{"compound": "BeSiP2", "space_group": "Pna21", "method": "DFT-HSE06", "theoretical least direct gap [eV]": 2.16}
{"compound": "AlP", "space_group": "P42/mnm", "method": "r²SCAN+rVV10", "theoretical least direct gap [eV]": 2.14, "experiment": "AlP (F-43m): smallest direct gap = 3.56 eV (300 K)"}